Simulation summary

gas-phase dissociation c-C4H2F6⁻ (much stretched) → C4H2F5 (SMILES F[C]1CC(F)(F)C1(F)F) + F⁻, parent molecule: 1,1,2,2,3,3-hexafluorocyclobutane / ωB97M-V//ωB97X-D3(BJ) (remark: not checked against measurements; the ion is at best metastable) / dissociation energy at 0 K 1.44 eV
Al(CH3CH(CH2)CH3)3Cl on Al/Sc-terminated Al3Sc(111) / rev-vdW-DF2 (remark: this method missed its lab check) / formation energy (against Al(s), CH4(g), HCl(g) and H2(g)) 4.91 eV
the gas-phase reaction Al(CH3CH(CH2)CH3)2(CH3) → AlH(CH3CH(CH2)CH3)(CH3) + CH3C(CH2)CH3 / CCSD(T)//PBE0-D3(BJ) (remark: the same calculation in ωB97M-V missed its lab check) / reaction enthalpy at 298 K 101.6 kJ/mol
bare Ru(0001), HfI4 adsorbed on a full inhibitor layer of pyridine (bound by pyridine → pyridine*; 2.5 per nm²), less one molecule per cell,, 1.57 nm² cell / rev-vdW-DF2//r2SCAN+rVV10 (remark: not checked against measurements; the inhibitors move aside, over an unknown barrier) / molecular adsorption energy (negative if bound) -3.51 eV
amorphous In-Ga-Zn oxide (In:Ga:Zn = 2:1:1), Zn atom (bonded to 4 O; 3.98 Å from the defect) at interstitial H (charge -1; as H on metal; nearest metals Ga at 1.7 Å, Ga at 1.7 Å, Ga at 2.8 Å, Ga at 3.1 Å and Zn at 3.3 Å) / HSE06 on r2SCAN geometries (remark: such values missed their lab check; a learned potential made the glass; usually not the lowest form at this charge) / quadrupole coupling C_Q of ⁶⁷Zn 26.7 MHz
bare (-111) surface of monoclinic HfO2, surface Hf atom (bonded to 6 O and H; 1.1 Å below the adsorbate-free surface's top heavy atom) beside intact adsorbed B2H6, coverage 0.76 per nm² / r2SCAN on r2SCAN+rVV10 geometries (remark: at best metastable, as a reacted form is lower) / Bader charge of Hf (ground state) 2.62 e / Bader charge of Hf (with the core hole, counting its charge) 2.74 e
reaction GeF(OH)3(g) + e⁻ → GeF(OH)2⁺(g) + OH(g) + 2e⁻ / ωB97M-V//ωB97X-D3(BJ) (remark: not checked against measurements) / thermochemical threshold energy at 0 K 12.81 eV
single Zn atom on free-standing pristine h-BN monolayer / r2SCAN+rVV10 (remark: not checked against measurements) / barrier to pass through the sheet from where it lands 7.59 eV
rhombohedral indium gallium zinc oxide (ZnInGaO4) [R3m], Cr substituting for Zn (CrZn) / HSE06 (remark: a charge may not be stable; a further charge may be stable; this method missed its lab check) / highest stable charge 3 e
all-amorphous Al2O3-on-InGaZn4O7 stack, O vacancy with added 2 H (charge +4; 0.3 Å into the amorphous InGaZn4O7 from the interface; nearest its centre are O at 0.6 Å, H at 1.5 Å and Zn at 1.8 Å) in a stack / PBEsol on HSE06 geometries (remark: atoms' shifts narrowly missed their lab check; one small model of the interface; includes a wider rearrangement of the stack; atoms move off their sites; the passivant doesn't stay bonded at the defect) / initial-state O 1s binding-energy shift caused by the defect (one atom 3.3 Å from the defect's centre, the lower in value of 2 sorts there) 0.65 eV / initial-state O 1s binding-energy shift caused by the defect (one atom 3.3 Å from the defect's centre, the higher in value of 2 sorts there) 1.35 eV / initial-state O 1s binding-energy shift caused by the defect (mean over 2 atoms 3.7 Å from the defect's centre, the lower in value of 2 sorts there) 0.93 eV / initial-state O 1s binding-energy shift caused by the defect (one atom 3.7 Å from the defect's centre, the higher in value of 2 sorts there) 1.01 eV / initial-state In 3d binding-energy shift caused by the defect (one atom 3.9 Å from the defect's centre) 1.02 eV / initial-state O 1s binding-energy shift caused by the defect (one atom 4.0 Å from the defect's centre) 0.59 eV
cubic carbon (C) [Fd-3m], under a constant hydrostatic pressure of 4 GPa, in tension along [111], other stresses relaxed, stress and strain counted from the hydrostatic state / r²SCAN / transverse strain (perpendicular to the load and to [1-10], at 13.2% tensile strain) -0.5 % / transverse strain (perpendicular to the load and to [1-10], at 13.8% tensile strain) -0.6 % / transverse strain (perpendicular to the load and to [1-10], at 14.4% tensile strain) -0.6 % / transverse strain (perpendicular to the load and to [1-10], at 15% tensile strain) -0.7 %
gas-phase dissociation HfI(NMe2)⁺ → HfI⁺ + NMe2 / ωB97M-V//ωB97X-D3(BJ) (remark: not checked against measurements; spin-contaminated) / dissociation energy at 0 K 4.38 eV
In-Ga-Zn oxide (amorphous, 1:1:2 metal atomic ratio), H atom (neighbours Zn at 1.67 Å (which has 4 O), Zn at 1.71 Å (4 O); nearest O at 2.35 and 2.45 Å) at interstitial H (charge 0; as H on metal; nearest metals Zn at 1.7 Å, Zn at 1.7 Å, Ga at 2.7 Å, Zn at 3.1 Å and In at 3.2 Å) / r²SCAN (remark: a learned potential made the glass; the structure isn't a minimum in HSE06; this form is never the stable one in HSE06) / isotropic ¹H hyperfine coupling 560 MHz / principal ¹H hyperfine value (smallest in size) 559 MHz / principal ¹H hyperfine value (middle in size) 560 MHz / principal ¹H hyperfine value (largest in size) 562 MHz
alpha-quartz silicon dioxide [P3221], H-vacancy pair (H(i)–V(O)), charge 0, spin 1/2, about C1 symmetry, nucleus: O with 2 Si at 1.61 Å, 3.85 Å from the atom with the most spin / PBEsol on HSE06 geometries (remark: this charge is never the stable one) / isotropic ¹⁷O hyperfine coupling a -2.97 MHz / axial ¹⁷O hyperfine coupling b (A∥ = a + 2b) -0.77 MHz / quadrupole coupling eQVzz/h of ¹⁷O -5.07 MHz / net spin on the atom (in its Voronoi cell) 0.008 electrons
Si(001)-2×1 with adsorbed H on all spectator sites, band of the symmetric B-H stretch of BH2 bonded to two Si (one mode per cell) at the reacting site after the step B2H6(g) → BH3* + BH3(g) (at the two atoms of one dimer (bare Si and bare Si)), 2.4 nm² cell / r2SCAN+rVV10 (remark: the product may have lower forms) / mean length of the stretching bonds 1.198 Å / Cartesian force constant between the bond's two atoms (along the bond) 21.1 eV/Å²
A15 OsMo3 [Pm-3n], r2SCAN structure / LAK / mean Fermi velocity 4.27 ×10⁵ m/s